{"formula": "niobium segregated at the Mo(110)∥Ru(0001) coincidence interface", "case": "most favourable solute site, one atom per 1.05 nm² of interface, 15:16 surface-cell matching, twisted by 24.7°, Ru lattice strained 3% and 0.9%", "xc": "DFT-r2SCAN", "remark": "an idealized interface, with no sites tried inside the Ru", "shortest Nb-Ru distance from the solute [Å]": 2.59, "shortest Nb-Mo distance from the solute [Å]": 2.74, "Bader charge of the Nb solute [e]": 0.88, "Voronoi volume of the Nb solute [Å³]": 16.2}